Calculated properties

monoclinic Ag3Hg2In3Te4Se4 [P2] was studied in r2SCAN+D4, where its energy of mixing from Ag3Hg2In3Te8 and Ag3Hg2In3Se8 in the P-4 structure equals 11.52 meV/atom.